optPBE-vdW gives neutral N_i in Ta5V5Si6 (Amm2, #38) (pure-element reservoirs, 32-atom supercell) (remark: doubtful: it includes the strain energy of another functional's geometry) a formation energy of -3.30 eV. EV93 gives a (010)-cut slab of V3W3Cr2 (t_film ≈ 8 Å, surface ∥ parent {110}_tet) a N(E) within ~0.2 eV of E_F of 0.802 states/eV per atom. HSE06 predicts that the (311) surface of IrSn2 (Fm-3m) (3.8 Å film) has a calculated electronic band gap of 0.00 eV. Experimentally, bulk IrSn2 (Fm-3m) has a band gap of 0 eV (a metal, no gap). r2SCAN gives the (10-11) surface of Ni3Sn2 (R-3m) (13.2 Å film) a work function φ of 4.53 eV. PBEsol predicts that Sr2YS3 (P-3m1, #164) has an incompressibility of 68 GPa. HISS predicts that Pb8Se5S (C2/m) has a calculated electronic band gap of 0.00 eV. r2SCAN predicts that neutral N_i in Co2Sb3 (R-3c, #167) (30-atom host supercell, Co-rich regime) has a formation energy of 1.58 eV. MS0 predicts that a (1 0 0) slab of Pt2CuIn (I4/mmm, #139) (thickness t = 8.1 Å) has a work function φ of 4.79 eV. PBEsol predicts that FeCo3Ni2 (P3m1) has an incompressibility of 216 GPa. PBEsol gives a (001) film of Ni8Ga2Sb (about 11 Å thick (on the ordered crystal's own axes)) a calculated electronic band gap of 0.00 eV. PET-OMat-S (machine-learned potential) gives neutral Ni_W in Ti2WNi (Fm-3m, #225) (pure-element reservoirs, 32-atom supercell) a formation energy of -1.08 eV. PBEsol gives Na3LiNpO5 (Cm, #8) a theoretical density of 5.297 g/cm³, an average nearest-neighbour interatomic distance of 2.099 Å, a length of lattice vector a of 10.14 Å, a b lattice parameter of 4.534 Å, a unit cell dimension c of 7.214 Å and a conventional unit cell angle β of 132.0 deg.